Simulation summary

HLE16 predicts that Ca₃Zn₅S₇Se (P3m1) has a directionally averaged hole effective mass (harmonic mean) of 0.733 mₑ. MS-B86bl predicts that CaZr2SO8 (Cmmm) has a directionally averaged hole effective mass (harmonic mean) of 3.026 mₑ. GLLB-SC gives Be2Cd2STe3 (Pmm2) a directionally averaged hole effective mass (harmonic mean) of 0.326 mₑ. PBEsol predicts that Cs₂CdSeS (Ima2) has a directionally averaged hole effective mass (harmonic mean) of 1.563 mₑ, a G_VRH of 6.64 GPa, a modulus of elasticity (Hill average) of 17.97 GPa, a maximum zone-centre vibrational frequency of the computational cell of 249.4 cm^-1, a mixing enthalpy with respect to Ibam Cs₂CdS₂ and Ibam Cs₂CdSe₂ of 3.042 meV atom⁻¹ and a polycrystalline Poisson's ratio ν (Hill average) of 0.354. r²SCAN gives Fr₂NbSeI₅ (I4mm) (remark: doubtful) a directionally averaged hole effective mass (harmonic mean) of 0.955 mₑ. r²SCAN predicts that TlCd2BO3BrCl (R3) has a directionally averaged hole effective mass (harmonic mean) of 2.638 mₑ. PBEsol predicts that RbCaSbI₆ (P312) (remark: doubtful) has a directionally averaged hole effective mass (harmonic mean) of 4.715 mₑ. MGGAC predicts that Na3BiS4 (I-43m) has a directionally averaged hole effective mass (harmonic mean) of 1.080 mₑ. PBEsol+D3(BJ) gives AuAlS₂ (P4₂/m) a directionally averaged hole effective mass (harmonic mean) of 0.597 mₑ. r²SCAN predicts that ordered OsSi₀.₇₅Ge₀.₂₅ (R3) has a directionally averaged hole effective mass (harmonic mean) of 0.844 mₑ. r²SCAN+D3(BJ) predicts that Ca₄O₄Br₃Cl (Cm) (remark: doubtful) has a directionally averaged hole effective mass (harmonic mean) of 1.249 mₑ. r²SCAN gives CdHgZn2Te4 (P-4m2) a directionally averaged hole effective mass (harmonic mean) of 0.166 mₑ. LDA predicts that Sr₃OS₂ (P-3m1) has a directionally averaged hole effective mass (harmonic mean) of 0.550 mₑ, a G_VRH of 38.19 GPa, a modulus of elasticity (Hill average) of 96.42 GPa, an elastic constant C11 of 108.6 GPa and an elastic constant C12 of 47.96 GPa. r²SCAN+D3(BJ)-ATM gives Mg₂Si₂GeO₈ (C2) a directionally averaged hole effective mass (harmonic mean) of 2.816 mₑ. PBEsol predicts that LiBrF₂ (P6₃/mmc) has a directionally averaged hole effective mass (harmonic mean) of 0.924 mₑ. r²SCAN+D4 gives Mg₂ZnI₆ (C2/m) (remark: doubtful) a directionally averaged hole effective mass (harmonic mean) of 0.779 mₑ. LDA gives Cd₃Zn₂STe₄ (Cm) a directionally averaged hole effective mass (harmonic mean) of 0.137 mₑ. HSE06 predicts that Ga₂Al₂As₃Sb (Fmm2) has a directionally averaged hole effective mass (harmonic mean) of 0.181 mₑ. GLLB-SC gives rutile SnO₂ (P4₂/mnm) (P = 15 GPa) a directionally averaged hole effective mass (harmonic mean) of 1.585 mₑ. r²SCAN predicts that scheelite LuNbO₄ has a directionally averaged hole effective mass (harmonic mean) of 2.052 mₑ. SOGGA gives CaZrHf₂O₇ (C2) (remark: doubtful) a directionally averaged hole effective mass (harmonic mean) of 2.390 mₑ. r²SCAN predicts that AgCd2GaSe4 (I-42m) has a directionally averaged hole effective mass (harmonic mean) of 0.277 mₑ. PBEsol predicts that BeSeO4 (I-4) (remark: doubtful) has a directionally averaged hole effective mass (harmonic mean) of 2.672 mₑ. PBEsol+D3 gives KMgPCl₆ (P312) (remark: doubtful) a directionally averaged hole effective mass (harmonic mean) of 5.869 mₑ. PBEsol gives InAl₃P₂Sb₂ (P3m1) (remark: doubtful: the gap is so narrow that the bands may be inverted) a directionally averaged hole effective mass (harmonic mean) of 0.233 mₑ. PBEsol predicts that BaMgN12 (F222) (remark: doubtful) has a directionally averaged hole effective mass (harmonic mean) of 1.934 mₑ. r²SCAN predicts that MgCdSn₂Sb₄ (I-4) has a directionally averaged hole effective mass (harmonic mean) of 0.078 mₑ. r²SCAN gives La₃NOS₂ (C2/m) (remark: doubtful) a directionally averaged hole effective mass (harmonic mean) of 3.166 mₑ. LDA predicts that Sn₂SiGeSe₆ (P2₁) has a directionally averaged hole effective mass (harmonic mean) of 0.867 mₑ. TASK gives CuCdInS₃ (Cm) (remark: doubtful) a directionally averaged hole effective mass (harmonic mean) of 0.593 mₑ. r²SCAN gives K₂LiTlI₄ (P2/m) a directionally averaged hole effective mass (harmonic mean) of 1.069 mₑ. r²SCAN gives Na2Li2PtO4 (C2/m) (remark: doubtful) a directionally averaged hole effective mass (harmonic mean) of 2.345 mₑ.